DFT results

rVV10 run on InAl2Co4Ge (Pmmm) (remark: doubtful: it includes the strain energy of another functional's geometry) finished: E_mix (ref. Co4Al3Ge and Co4In3Ge, both Pmmm) = 45.70 meV/atom